First-principles data

crystal & system & method & remark & shortest bond length Si-Ni [Å] & longest bond length Si-Ni [Å] & bond length Si-Si [Å] & bond length Si-F (to the adsorbate) [Å] \\
\hline
bare NiSi(010), in the setting Pnma, whose b is the shortest axis & surface Si atom (bonded to 4 Ni and Si, and to F of the adsorbate; 0.1 Å above the adsorbate-free surface's top heavy atom; one of 2 alike) beside reacted SF4 (split into F2S (on Ni) and 2 × F (on Si)), coverage 0.89 per nm² & r2SCAN+rVV10 & the thin slab distorts; the surface is metastable, as it has a lower form; other products may be lower & 2.26 & 2.43 & 2.48 & 1.61 \\